Q: What does the RPA on the bulk modulus (on r²SCAN's orbitals) give for TiSnO4 [Cmmm, orthorhombic]?
A: The bulk modulus K calculated within the RPA is 216 GPa.

Q: What does the RPA on the bulk modulus (on r²SCAN's orbitals) give for Hf2BN [Cmcm, orthorhombic]?
A: The bulk modulus K calculated within the RPA is 236 GPa.